When a restructured, hydroxylated h-La₂O₃(0001) surface bearing OH, after uptake of 3.3 HF molecules per nm² (1.20 nm² slab cell) is calculated with r²SCAN+rVV10 (remark: a rebuilt layer, which a real surface needn't reach; from a provisional projection), the ⟨ICOHP⟩ of intact O–La back bonds, before modification, surface O sites taking up 1 added H is -2.49 eV and the avg. ICOHP (O–La back bonds, intact), after modification, surface O bound to 1 added H is -1.72 eV.